First-principles data

1. YHfAu2Ge2 in P-3m1: PBEsol Debye temperature ΘD from the average sound velocity 234.7 K
2. SnPb2MgSe4 in P2/m: PBEsol Debye temperature ΘD from the average sound velocity 228.8 K
3. Nb2Ta2AsN3 in Pmm2: PBEsol Debye temperature ΘD from the average sound velocity 576.0 K
4. Sc6Zn2CO in Fm-3m: HSEsol Debye temperature ΘD from the average sound velocity 588.3 K
5. hcp gold: PET-OMAD-S (machine-learned potential) Debye temperature ΘD from the average sound velocity 153.1 K [measured: Au (fcc, Fm-3m): Debye temperature 170 K (298 K)]
6. AlAuS2 in R-3m: r²SCAN Debye temperature ΘD from the average sound velocity 289.8 K
7. CsRb3Se2 in P-4m2: PBEsol Debye temperature ΘD from the average sound velocity 127.8 K
8. GaY3Se2 in Immm: PBEsol Debye temperature ΘD from the average sound velocity 322.9 K
9. Sr2CaCo3Si6 in C2/m: PBEsol Debye temperature ΘD from the average sound velocity 465.2 K
10. Mg3BN3 (magnesium boron nitride) in P6_3/m: MACE-MPA-0 (machine-learned potential) Debye temperature ΘD from the average sound velocity 784.3 K
11. BiIn2LaS4 in P2/m: PBEsol Debye temperature ΘD from the average sound velocity 214.3 K
12. LiNaBF5 in C2/c: PBEsol Debye temperature ΘD from the average sound velocity 385.5 K
13. Sr3SeTe2 in P-3m1: PBEsol Debye temperature ΘD from the average sound velocity 225.9 K
14. V2GaInO8 in C2/m: PBEsol Debye temperature ΘD from the average sound velocity 470.8 K
15. Mg5Be3S6Se2 in P3m1: PBEsol Debye temperature ΘD from the average sound velocity 349.1 K
16. Bi2Zn3CaN6 in P1: PET-OMAD-S (machine-learned potential) Debye temperature ΘD from the average sound velocity 342.9 K
17. TiNiCu in Cmcm: PBEsol Debye temperature ΘD from the average sound velocity 375.5 K
18. Ni2Mo in P6/mmm: r²SCAN Debye temperature ΘD from the average sound velocity 462.4 K
19. Al2GaScN4 in Pmm2: PBEsol Debye temperature ΘD from the average sound velocity 650.1 K
20. MoVGe4 in C2/m: PET-OMat-S (machine-learned potential) Debye temperature ΘD from the average sound velocity 498.0 K
21. TlKS in P3m1: PBEsol Debye temperature ΘD from the average sound velocity 142.1 K
22. SbTlF6 in R-3: HSE06 Debye temperature ΘD from the average sound velocity 102.4 K
23. Cu2Te2Se in R-3m: r²SCAN Debye temperature ΘD from the average sound velocity 162.3 K
24. InTl2ScCl6 in R3: PBEsol Debye temperature ΘD from the average sound velocity 104.9 K